First-principles data

Q: What does r2SCAN+rVV10 give for N2O on NH-covered TiN(111) (θ = 1 ML NH, next-layer N sites) (molecular adsorbate, areal density 1.08 nm⁻²) (remark: not checked against measurements; an idealized termination)?
A: The adsorption energy (negative if bound) is -0.19 eV.

Task: estimate the optB88-vdW on rev-vdW-DF2 geometries result for an ordered monolayer of the aminosilane C6H17NSi (O-H* + R-SiMe2(NMe2) → O-SiMe2R* + HNMe2, R = ethyl) on hydroxyl-covered (0001) plane of α-phase Al2O3 with 15.3 × 10¹⁴ bridging OH groups per cm² (remark: this kind of calculation missed its lab check).
Answer: optimal packing density among 2.04, 2.56 and 3.41 (lowest energy per molecule) 2.56 molecules/nm²

Task: estimate the GGA-PBEsol result for Ge-doped tetragonal ZrO2 (P42/nmc) with 9.38% of the cation sites substituted (zero stress, one Zr29Ge3O64 special quasirandom structure (SQS)) (remark: the same calculation in r2SCAN+rVV10 missed its lab check; the cell is held, and may deform if free).
Answer: mean static k value at fixed strain 34.8, lowest principal static κ at fixed strain 24.0, intermediate principal static dielectric constant at constant strain 37.4 and largest eigenvalue of the static dielectric tensor at fixed strain 43.0

Task: estimate the PBEsol on HSE06 geometries result for interstitial C in 4H-SiC (P63mc) (4H polytype, charge -1, spin 1/2, about Cs symmetry, nucleus: Si with 4 C at 1.78 to 1.90 Å, 1.78 Å from the atom with the most spin, the lower in isotropic coupling's size of 2 such).
Answer: net unpaired spin inside the atomic Voronoi polyhedron 0.014 electrons

Q: What does r²SCAN give for polar orthorhombic (Pca21) Hf0.5Zr0.5O2 with Lu on 6.25% of the cation sites and Ta on 6.25% of the cation sites (cell and ions relaxed to zero stress, single Hf14Zr14Lu2Ta2O64 SQS cell, single-domain state, 1 along the long axis, 3 along P measured from the fluorite phase) (remark: not checked against measurements)?
A: The C11 is 359 GPa, the C22 is 396 GPa, the C33 is 388 GPa, the C23 is 128 GPa, the C13 is 105 GPa and the C12 is 138 GPa.

Q: What does TASK on r2SCAN geometries give for the intrinsic stacking fault on (111) in AlN (F-43m) (repeated every 50 Å) (remark: not checked against measurements)?
A: The calculated narrowing of the energy gap Eg is 0.202 eV, the ΔE_VBM (E_VBM minus that of the perfect crystal) is 0.167 eV and the E_CBM − E_CBM(perfect crystal) is -0.036 eV.

Task: estimate the rev-vdW-DF2 result for an ordered monolayer of the carboxylic acid C9H18O2 (R-COOH → RCOO* + ½ H2, R = octyl) on bare W(110) (4.04 molecules per nm², 2 per cell) (remark: not checked against measurements; a carboxylate has bent over, and binds through its carbon too).
Answer: per-molecule reaction energy ΔEr (from the uncoated surface and gaseous reactant, ΔEr < 0 favorable) -2.72 eV and SAM formation energy per area vs the unfunctionalized surface and gas-phase precursor (favorable when negative) -11.0 eV/nm²

Task: estimate the r2SCAN on r2SCAN+rVV10 geometries result for a surface O atom (bonded to Ga, and to Si of the adsorbate; 0.3 Å below the adsorbate-free surface's top heavy atom; one of 2 alike) beside the adsorbed product of the step O-H* + O-SiH3* → (O)2SiH2* + H2 (earlier: SiH3(NiPr2) binds at O-H and loses NiPr2 as HNiPr2) on non-crystalline InGaZnO4 carrying 6.9 OH per nm² of surface (surface coverage 0.86 nm⁻²) (remark: one small patch, and a learned potential made the glass; the surface is metastable, as it has a lower form; the product may have lower forms).
Answer: ground-state QTAIM charge of O -1.48 e, final-state partial charge on O from Bader analysis, including the charge of the core hole -0.84 e and CLS_max − CLS_min for O 1s over like atoms (initial state) 0.12 eV

Q: What does harmonic transition-state theory on RPBE//rev-vdW-DF2 give for MoO(acac)(ad) → Mo(acac)(ad) + O(ad) on molybdenum (321) (acac: acetylacetonate) (remark: the barrier may be far too high, as the path may not begin at the reactant's lowest pose)?
A: The log10 of the forward rate constant in s⁻¹ at 200 °C is 1.0, the log10 of the forward rate constant in s⁻¹ at 300 °C is 3.0, the log10 of the forward rate constant in s⁻¹ at 400 °C is 4.5 and the log10 of the backward rate constant in site⁻¹ s⁻¹ at 300 °C and unit coverages is 6.3.

Q: What does r²SCAN give for manganese substituting for hafnium (Mn_Hf) in HZO (Pc, #7) (atomically ordered alloy, global-minimum geometry for each charge state q) (remark: the supercell may bias an open shell's anisotropy; not checked against measurements)?
A: The lowest principal value of the elastic dipole tensor for q = -1, EF = E_VBM (positive = expansive) is -7.2 eV, the second-largest principal value of the elastic dipole tensor Pij at q = -1 with the Fermi level at the valence band edge (positive sign for expansion) is -4.0 eV and the largest elastic dipole eigenvalue at charge -1, Fermi energy at the valence-band maximum (positive if the lattice expands) is 3.8 eV.

Task: estimate the HSE result for Ga on Si's site next to interstitial Li in diamond cubic Si (Fd-3m) (in its lowest form at each charge).
Answer: ΔEf (q = 0) at a hydrostatic volume change ΔV/V0 = -1.5% 81 meV, ΔEf (q = 0) at a hydrostatic volume change ΔV/V0 = +1.5% -80 meV, change in defect formation energy at -2% biaxial strain in the (001) plane, most favorable orientation, charge state 0 138 meV, change in defect formation energy at +2% biaxial strain in the (001) plane, most favorable orientation, charge state 0 -132 meV, E_form(ε = -1%) − E_form(ε = 0), uniaxial σ ∥ [110], q = 0, lowest-energy orientation 29 meV and E_form(ε = +1%) − E_form(ε = 0), uniaxial σ ∥ [110], q = 0, lowest-energy orientation -34 meV

Q: What does ωB97M-V/SMD//B3LYP-D4 give for F⁻-mediated splitting of Si(OSiH3)2(OH)-OH (SiO2 model cluster) at its Si–O bond under aqueous conditions (extra explicit waters: 3, etchant: 1 M, mechanism: associative) (remark: this method missed its lab check)?
A: The free energy of the pre-reaction complex with respect to the isolated reactants at 25 °C is 18.7 kJ/mol, the Gibbs free energy change at 25 °C from the separated reactants to transition state 1 (Si-F bond-forming step) is 34.8 kJ/mol, the ΔG(separated reactants → intermediate adduct) at 25 °C is 25.4 kJ/mol, the G(TS2) − ΣG(isolated reactants) for Si–O bond breaking with 2 H transfers at 25 °C is 87.6 kJ/mol and the G(product complex) − G(separated reactants) at 25 °C is 25.6 kJ/mol.

Q: What does RPBE ΔSCF on r2SCAN+rVV10 geometries give for an I atom (bonded to Sb; one of 3 alike) of gaseous antimony triiodide (SbI3) (isolated molecule) (remark: its lab check passed, but lacked some of these elements)?
A: The I 3d5/2 core ionization energy (vacuum-level reference, calibrated using one measured peak) is 626.06 eV and the I 3d5/2 BE shift (reference: I attached to H in HI vapor) is -1.50 eV.

Q: What does HSE give for Hf0.5Zr0.5O2:Zn (Pca2₁, 6.25% cation-site substitution, 3.12% of O sites vacant for charge balance) (cell and ions relaxed to zero stress, single Hf15Zr15Zn2O62 SQS cell, single-domain state, 1 along the long axis, 3 along P measured from the fluorite phase) (remark: not checked against measurements)?
A: The C11 is 330 GPa, the C22 is 383 GPa, the C33 is 395 GPa, the C23 is 129 GPa, the C13 is 100 GPa and the C12 is 128 GPa.

Task: estimate the r2SCAN+rVV10 result for the reaction H2 → H* + H* on model Ru native oxide: disordered RuO2 overlayer on Ru(0001), 3.8 OH per nm² (lateral cell area: 1.57 nm²) (remark: one patch of a glass that a learned potential made).
Answer: H-O distance of the bond formed in the reaction, in the product geometry 0.98 angstrom

Task: estimate the optB88-vdW on rev-vdW-DF2 geometries result for an ordered monolayer of the thiol C11H24OS (R-SH → RS* + ½ H2, R = 11-hydroxyundecyl) on bare Ru(0001) (remark: not checked against measurements; a small difference, which magnifies errors).
Answer: ΔE per added molecule (3.97 → 4.54 molecules/nm², ΔE < 0 favorable) -3.7 eV and ΔE per added molecule (4.54 → 5.29 molecules/nm², ΔE < 0 favorable) -2.5 eV

Task: estimate the PBE0-D3(BJ)//ωB97X-D3(BJ) result for gaseous HfF4(NMe3) (name: tetrafluoro(trimethylamine)hafnium) (remark: not checked against measurements; the ion is at best metastable; a dipole-bound anion wouldn't show in this basis).
Answer: adiabatic electron affinity -0.40 eV

Task: estimate the RPBE ΔSCF on r2SCAN+rVV10 geometries result for a Cl atom (bonded to Sn; one of 4 alike) of gaseous tin tetrachloride (SnCl4) (free gas-phase molecule).
Answer: Cl 2p3/2 core ionization energy (vacuum-level reference, calibrated using one measured peak) 206.16 eV and Cl 2p3/2 BE shift (reference: Cl attached to H in HCl vapor) -1.23 eV

Q: What does optB86b-vdW on r2SCAN geometries give for silver substituting for molybdenum (Ag_Mo) in dimolybdenum nitride (I41/amd, #141) (rich conditions defined by equilibrium with the elemental solids or by vacancy formation energies falling to zero, other intermetallic or compound phases disregarded) (remark: not checked against measurements; the host's order may not be its lowest; the perfect host can distort, which makes this less sure; may not be converged with the cell's size)?
A: The dissolution energy of Ag from bulk Ag (Mo-rich) is 1.22 eV and the dissolution energy of Ag from bulk Ag (N-rich) is 0.97 eV.

Q: What does harmonic transition-state theory on rev-vdW-DF2 give for the fragmentation of adsorbed Mo(PF3)4 into Mo(PF3)3 and PF3 adspecies on Si-terminated Mo3Si(110) (remark: this method missed its lab check on barriers)?
A: The log10 of the forward rate constant in s⁻¹ at 200 °C is 5.1, the log10 of the forward rate constant in s⁻¹ at 300 °C is 6.8, the log10 of the forward rate constant in s⁻¹ at 400 °C is 8.0 and the log10 of the backward rate constant in site⁻¹ s⁻¹ at 300 °C and unit coverages is -5.1.

Task: estimate the r²SCAN result for missing O atom with F added, near the boundary of amorphous SiO2 on amorphous InGaZnO4 (model 2) (5.7 Å deep in a-SiO2, measured from interface 2) (remark: one site in one model; not checked against measurements).
Answer: Eb(F) referenced to F interstitial 5.4 Å inside a-SiO2, bound > 0, EF = EV of a-InGaZnO4 3.55 eV, Eb(F) referenced to F interstitial 5.4 Å inside a-SiO2, bound > 0, EF = midgap of a-InGaZnO4 4.31 eV and fluorine binding energy with respect to interstitial F 5.4 Å into amorphous SiO2 (positive = bound), Fermi level at the conduction-band minimum of amorphous InGaZnO4 4.75 eV

Q: What does binary-encounter-Bethe (BEB) theory on Hartree-Fock orbitals with an ωB97M-V threshold give for gaseous Zr(NH2)2(NMe2) (name: diamido(dimethylamido)zirconium) (remark: not checked against measurements; Hartree-Fock's electronic state may differ from DFT's)?
A: The ionization rate constant Kiz for Maxwellian electrons at Te = 2 eV is 1.9e-15 m³/s, the ionization rate constant Kiz for Maxwellian electrons at Te = 3 eV is 8.2e-15 m³/s, the ionization rate constant Kiz for Maxwellian electrons at Te = 5 eV is 3.5e-14 m³/s and the ionization rate constant Kiz for Maxwellian electrons at Te = 10 eV is 1.4e-13 m³/s.

Q: What does r2SCAN+rVV10 give for the reaction H* + H* → H2(g) (recombinative desorption) at two neighbouring top atoms (Ga-H and Ga-H) on H-covered GaN(0001), with one Si atom in the nearest like top site that isn't bonded to the site (H on three top atoms in four, 1.05 nm² cell) (remark: not checked against measurements; its electronic state is in doubt)?
A: The net reaction energy to the desorbed, separated products is 2.24 eV and the product desorption energy is 0.17 eV.

Task: estimate the r2SCAN on r2SCAN+rVV10 geometries result for a T-phase (P42/nmc) HfO2 (101) film with 6 layers of metal ions and vacuum on both sides (hkl for a 3.6 × 3.6 × 5.2 Å cell, adsorbate-free, 2 Hf → Gd substitution + 1 O vacancy per 45 Å² cell, Gd in cation layer 2 (surface = 1)) (remark: not checked against measurements; the doped film is only metastable).
Answer: energy of solution of bixbyite Gd2O3 with formation of monoclinic HfO2 -0.718 eV per Gd and E_vac offset change vs. undoped film (dopant-side face − far face) -1.22 eV